Computed values

Formula, Symmetry, Method, Rigidity modulus [GPa], Young modulus [GPa]
monoclinic AsSeTe, "C2/m, #12", r²SCAN+rVV10, 13, 34